Simulation summary

α-cristobalite SiO2(101) with 4.9 single silanols per nm², surface O atom (bonded to H and Si, and to Al of the adsorbate; donating an H bond to O; 0.1 Å below the adsorbate-free surface's top heavy atom) beside the adsorbed product of the step O-H* + AlMe2Cl → O-AlMeCl* + CH4, coverage 0.61 per nm²
functional: HSE06 ΔSCF on r²SCAN+rVV10 geometries
remark: its lab check passed, but had no case like this; the product may have lower forms
oxygen 1s ionisation energy referred to the adsorbate-free surface's vacuum level after calibration against a single measured line: 540.00 eV
O 1s core-level shift with respect to the substrate line: 2.05 eV